{"formula": "ZnWSe4", "sg": "Pnc2, #30", "xc": "GGA-PBEsol", "formation energy [eV per atom]": -0.19}
{"formula": "SrRuSb2", "sg": "P4/nmm", "case": "(100) surface, 8.7 Å film", "xc": "GGA-PBEsol", "work function [eV]": 3.84}
{"formula": "B2 CoFe", "sg": "Pm-3m, #221", "xc": "PBEsol+DMFT", "largest lasting moment of a d shell in the paramagnet [μB]": 2.410, "largest instantaneous moment of a d shell [μB]": 2.677}
{"formula": "Hf12Al3Sn", "sg": "P4/mmm, #123", "xc": "r2SCAN-L", "density of states within about 0.4 eV of the Fermi level [states/eV per atom]": 0.866}
{"formula": "YPt2B2C", "sg": "I4/mmm, #139", "xc": "r2SCAN meta-GGA", "density of states within about 0.4 eV of the Fermi level [states/eV per atom]": 0.304}
{"formula": "Fe2IrAl3", "sg": "P4/mmm", "xc": "MACE-MPA-0 (machine-learned potential)", "volume [Å³ per atom]": 12.4}
{"formula": "1T-NbSe2", "sg": "P-3m1", "case": "Ni substituting for Nb, 11.1% Ni", "xc": "rVV10", "density of states within about 0.4 eV of the Fermi level [states/eV per atom]": 0.568}
{"formula": "La3YIn4", "sg": "P4/mmm, #123", "xc": "vdW-DF2", "density of states within about 0.4 eV of the Fermi level [states/eV per atom]": 0.808}